Simulation summary

CoRu₆Si₇ in P4/mmm
functional: MACE-MPA-0 (machine-learned potential)
bulk modulus: 298 GPa

KBiF6 in R-3
functional: DFT (r2SCAN)
bulk modulus: 22 GPa